Calculated properties

## interstitial H near the interface of HfO2 on GaN(0001), 1.3 Å into the amorphous HfO2 from interface 1, the Ga face, (0001), of GaN against HfO2, bonded to 1 O at charge +1, bonded to 2 Hf at charge -1
DFT-r2SCAN results
remark: one site in one model; shallow levels aren't counted
stable charge across the gap of GaN: 1 e

## Ga dangling bond with three N back-bonds plus an added H atom near the interface between Al₂SiO₅ and GaN(0001), at a depth of 0.8 Å in GaN, measured from interface 1 between its Ga face (0001) and Al₂SiO₅
HISS results
remark: one site in one model; shallow levels aren't counted; a lower structure may be missing; a form with H as a separate proton is probably lower
stable charge across the gap of GaN: 0.00 e